Computed values

When Hf2ZrSiC4 (P3m1) is calculated with DFT-PBEsol, the mean electron mass is 0.66 m_e.

We ran rVV10 on a sheet of Sn2Zr2S7Se (Pm) (2 layers) (remark: doubtful: the gap is so narrow that the bands may be inverted) and found that its mean electron mass is 0.82 m_e.

When iron(II) tantalate (FeTa2O6) (C2/m) is calculated with r²SCAN+rVV10, the mean electron mass is 1.81 m_e.

When Pb4SeTeS2 (Cmmm) is calculated with TASK (remark: doubtful), the mean electron mass is 0.21 m_e.